PW91 gives L12 AgAu$_3$ (remark: doubtful: it includes the strain energy of another functional's geometry) a mixing energy relative to Au and Ag in the Fm$\bar{3}$m structure of -47.07 meV per atom.

PW91 gives the Ag-Au compound AgAu (space group P4/mmm, #123) (remark: doubtful: it includes the strain energy of another functional's geometry) a mixing energy relative to Au and Ag in the Fm$\bar{3}$m structure of -62.16 meV per atom.